DFT results

Within r2SCAN+SOC, Li3ClIBr in Cc is found to have an alloy formation enthalpy from the Imm2 parent compounds Li3ClI2 and Li3ClBr2 of 3.485 meV per atom.